Simulation summary

compound, symmetry, system, functional, remark, result
"free-standing ZrO2 slab (parent phase: polar orthorhombic Pca21, orientation: (010), cation layers: 4)", -, "in-plane variable-cell relaxation, area A taken as cut, bare surfaces, polar axis ∥ [001]", r2SCAN+rVV10, not checked against measurements, ⟨d_M–O⟩ for surface μ_2-O 1.98 Å; mean Bader charge of 2-coordinate oxygen at the surface -1.22 e; ⟨d_M–O⟩ for surface μ_4-O 2.24 Å; mean Bader charge of 4-coordinate oxygen at the surface -1.38 e
reaction Ru(chd)(CO)3* → Ru(CO)3* + chd* on Ru/Si-terminated CsCl-type RuSi(110), -, "chd: 1,3-cyclohexadiene", RPBE//rev-vdW-DF2, "the path may rise further; only an estimate, as no saddle converged; the reactant is unbound in this method, so this means little", forward activation barrier from the adsorbed reactant 0.60 eV
one HF molecule on free-standing graphene with a divacancy whose 4 rim atoms are replaced by O, -, -, r2SCAN+rVV10, -, "vibrational zero-point correction to the saddle-point energy for permeation, measured from the free gas 0.125 eV"
amorphous InGaZnO4, -, "Ga atom (neighbours O at 1.83, 1.86, 1.86 and 1.88 Å; nearest metal Zn at 3.08 Å; 4.58 Å from the defect) at an O vacancy (charge +1; the missing O was bonded to 1 In and 3 Zn; nearest metals Zn at 1.9 Å, Zn at 2.1 Å, In at 2.1 Å, Zn at 2.5 Å and Ga at 3.3 Å)", LAK on r2SCAN geometries, not checked against measurements; a learned potential made the glass; it may ionize in a larger cell; the isotropic part lacks core polarization; this form is never the stable one in HSE06, isotropic hyperfine parameter for ⁶⁹Ga 138 MHz; ⁶⁹Ga hyperfine tensor eigenvalue closest to zero 134 MHz; principal value of A(⁶⁹Ga) with the second-largest magnitude 134 MHz; largest-magnitude principal value of the ⁶⁹Ga hyperfine tensor 146 MHz
amorphous form of Ga2O3, -, "O atom (neighbours Ga at 1.85 Å (which has 5 O), Ga at 1.85 Å (5 O), Ga at 1.96 Å (5 O)), defect-free quenched configuration #2, spectral broadening 1 eV, measured ZnO peak used as the energy calibration standard", r2SCAN with half a core hole, not checked against measurements; a learned potential made the glass, cross section at the 1st of 3 maxima in the O K-edge NEXAFS spectrum 1.08 Mb; peak absorption cross section at the oxygen K edge (2nd peak out of 3) 1.04 Mb; peak absorption cross section σ_peak at the oxygen K edge (3rd peak out of 3) 0.54 Mb
tungsten digermanide (WGe2), Pnma, "after r2SCAN structural relaxation, unit cell with b < a < c", HSE06, -, Sharvin conductance per unit area through the (111) plane 0.0823 ×10¹⁵ S/m²
wurtzite AlN(0001) film sandwiched between C-terminated TiC(111) electrodes under short-circuit conditions, -, "8 cation planes thick, rock-salt TiC strained to fit the film, abrupt single-domain model, at the interface that the polarization points toward", r2SCAN+rVV10, not checked against measurements, interplanar distance from the film's interfacial cation layer to the nearest electrode plane 1.99 Å; electrode rumpling (first atomic layer) 0.00 Å; net Bader charge on the half of the electrode adjacent to the interface -8.04 e/nm²; mean Bader charge on the outermost nitrogen atoms of the film -2.38 e; furthest extent of the film's nitrogen beyond its last cation layer towards the electrode -0.63 Å
a-Al2O3 (7.2 OH/nm²), -, "reaction [C5H7O2]* + AlMe2(OiPr) → Me* + [C5H7O2]AlMe(OiPr)* (AlMe2(OiPr) = isopropoxodimethylaluminium) at a full inhibitor layer of acetylacetone (enol) (bound by Hacac + OH* → C5H7O2* + H2O; 3.6 per nm²), less one molecule per cell,, 1.11 nm² periodic slab model", r2SCAN+rVV10, not checked against measurements; a higher saddle may lie on the way; one patch of a glass that a learned potential made; the slab has a lower form, "E_TS − E(separated reactants) -0.16 eV; E_TS − E_IS, with the adsorbed state as initial state (IS) 1.31 eV"
"initially bare Si(100), with buckled dimers (p(2×2)), after adsorbing 1.7 HF per nm²", -, 1.18 nm² cell, HSE06//r2SCAN+rVV10, r2SCAN+rVV10 missed its lab check on level shifts, "highest occupied energy level of the slab with respect to vacuum -5.73 eV; lowest unoccupied state of the slab, referenced to the vacuum level -4.64 eV"
bixbyite indium oxide, Ia-3, "Mg-on-In substitution paired with an O vacancy, most stable geometry for each charge state", HSEsol, not checked against measurements, relaxation volume in charge state +2 with the Fermi level at the valence band maximum -1.3 Å3; defect relaxation volume in charge state +2 at E_F = E_CBM 9.8 Å3
single Hf atom on freestanding pristine monolayer HfSe2 in the 1T phase, -, "adsorbed state, 48-atom supercell of the sheet", r2SCAN+rVV10, -, ε_HOMO relative to E_vac on the atom's side -4.90 eV; lowest unoccupied level relative to vacuum on the atom side -4.53 eV
Ca-Si co-doped wurtzite AlN with 16.7% Ca and 16.7% Si on the cation sites, -, "(0001) layer biaxially strained by -3%, one quasi-random Al32Ca8Si8N48 structure, one polar domain", r2SCAN+rVV10, this method missed its lab check; functionals disagree widely, "effective thin-film piezoelectric coefficient d33,f (substrate-clamped, along the surface normal) 1.36 pm/V"
elementary step *H2O → *OH + *H over Sc/Si-terminated ScSi(010) (lattice parameters ordered c < a < b), -, -, optB88-vdW//rev-vdW-DF2, not checked against measurements, energy of reaction with all species adsorbed separately -1.47 eV
(21-33) TB in h.c.p. Ti, -, -, r2SCAN, r2SCAN puts another bulk phase lower; a lower structure may exist; may depend on the cell's size; the boundary is a wide layer, "radius of the largest interstitial hole, to the nearest nucleus 2.06 Å"
"SiBrI_ad → SiI_ad + Br_ad on TiSi2(021) (C49 phase, Si termination, axes b > c > a)", -, -, r2SCAN+rVV10//rev-vdW-DF2, the same calculation in rev-vdW-DF2 missed its lab check; the surface itself rearranges, forward activation barrier from the adsorbed reactant 0.22 eV
the 180° domain wall on (010) in polar orthorhombic (Pca21) HfO2, -, "with the tetragonal pattern reversed and the polar layers in register, which is locally Pbca, at -1% biaxial strain across the polar axis", HSE06 on r2SCAN+rVV10 geometries, not checked against measurements, "calculated energy gap (of a single domain, on the supercell's k-mesh) 6.13 eV; calculated energy gap (with the walls, on the supercell's k-mesh) 6.05 eV; valence band maximum referenced to the monodomain VBM -0.01 eV; CBM relative to the single-domain CBM -0.09 eV"
diamond-cubic Ge, Fd-3m, "interstitial C, at the measured lattice, charge 0, Cs symmetry", RPBE, the ground state's spin is unsure, "smallest bond length r(C–Ge) at the defect centre (64-site cell, one-point Brillouin-zone sampling) 1.860 Å"
anatase TiO2 co-doped with 2 Y and 1 W on Ti sites per 8 formula units, -, "most stable configuration found, cell and ions fully relaxed, P1 symmetry, ideal anatase axes (a ≤ b), single-domain response at fixed strain, T = 0 K", r2SCAN+rVV10 with PBEsol's Born charges and ε∞, this method missed its lab check; the anatase cell is partly reconstructed; seems to include a switch that may be irreversible, "b-axis relative permittivity between −1 and +1 MV/cm 92.4; induced dipole moment per unit volume along b at 1 MV/cm (dielectrically stiffer sense) 2.96 μC cm⁻²; stored energy density U under an electric field of 1 MV/cm in the less polarizable sense along b 1.44 J/cm³; induced polarization ΔP at E = 1 MV/cm in the more polarizable sense of b 13.22 μC cm⁻²; energy-storage density W at E = 1 MV/cm (E ∥ b, softer polarity) 3.04 J/cm³"
"HfO2 with the monoclinic P21/c structure, Ca acceptors on 3.12% of the cation sublattice, O-site vacancies (1.56%) providing charge compensation", -, "lattice-matched to the polar phase's (001) plane under -1% biaxial strain, own minimum-energy orientation, cation disorder from a single Hf31CaO63 SQS", PBEsol, not checked against measurements, ΔE vs. polar Pca21 film -43.7 meV per formula unit
Cu(111) (clean surface), -, "reaction Hf(NMe2)4 → C8H23HfN4* + H* (by C-H scission; Hf(NMe2)4 = tetrakis(dimethylamido)hafnium) at a full inhibitor layer of hexafluoroacetylacetone (enol) (bound by Hhfac → C5HO2F6* + ½ H2; 2.7 per nm²), 1.48 nm² slab cell, gas phase at 10 Pa", transition-state theory on r2SCAN+rVV10, "not checked against measurements; the inhibitors move aside, over an unknown barrier; with estimated vibrations", "Arrhenius activation energy E_a with the adsorbed state as initial state, T = 250 °C 0.81 eV; base-10 logarithm of the Arrhenius A factor for reaction from the adsorbed precursor state in s⁻¹ at 250 °C 9.9; log10[k(250 °C)/s⁻¹] for the adsorbed precursor state reacting 2.1; lg(k_rev/s⁻¹), T = 250 °C 8.9; log10 γ (γ = reaction probability per collision) at 250 °C -11.9"
single copper atom on the (110) face of palladium, -, -, transition-state theory on r2SCAN+rVV10 with PBEsol's prefactor, this method missed its lab check on barriers; the slab's magnetism may be an artefact, jump rate per path along the easiest diffusion direction at 25 °C 550000 s⁻¹; jump rate per path along the easiest diffusion direction at 100 °C 1.2e+07 s⁻¹; jump rate per path along the easiest diffusion direction at 250 °C 4.1e+08 s⁻¹; jump rate per path along the easiest diffusion direction at 400 °C 2.9e+09 s⁻¹
β-silicon nitride, -, "N vacancy paired with an interstitial H atom, charge -1, spin 1/2, on the N site with 3 Si at a mean 1.74 Å, about C1 symmetry, nucleus: Si with 4 N at 1.73 to 1.74 Å, 3.08 Å from the atom with the most spin", HSE06, this charge is never the stable one; the isotropic part lacks core polarization, ²⁹Si A-tensor principal component of least magnitude -45.8 MHz; ²⁹Si principal hyperfine coupling constant (intermediate in magnitude) -46.0 MHz; largest-magnitude principal value of the ²⁹Si hyperfine tensor -54.7 MHz
neutral V atom interacting with a neutral Tc atom in vacuum, -, "lowest-energy electronic solution found, head-on encounter, energy as E_CM", scalar-relativistic LDA, not checked against measurements, distance of closest approach r_0 at E = 1 eV 1.395 Å; distance of closest approach r_0 at E = 3 eV 1.366 Å; distance of closest approach r_0 at E = 10 eV 1.293 Å; distance of closest approach r_0 at E = 30 eV 1.170 Å; distance of closest approach r_0 at E = 100 eV 0.981 Å; distance of closest approach r_0 at E = 300 eV 0.791 Å
the reaction tmm* → CH2C(CH)CH2* + H* on Si-terminated tetragonal MoSi2(112), -, tmm: trimethylenemethane, harmonic transition-state theory on optB88-vdW//rev-vdW-DF2, the same calculation in rev-vdW-DF2 missed its lab check on barriers, "lg(k_fwd/s⁻¹) at 200 °C 0.1; lg(k_fwd/s⁻¹) at 300 °C 2.3; lg(k_fwd/s⁻¹) at 400 °C 3.9; log10 k_b (s⁻¹ per site, unit coverages) at 300 °C 3.4"